Simulation summary

Crystal  Space group  Case  Functional  Remark  Average DOS within approximately ±0.2 eV of the Fermi level [states/eV per atom]
intermetallic SrAu2Zn2  No. 139  (100)-oriented surface, 6.3 Å thick layer  PBEsol+D3(BJ)  doubtful  0.382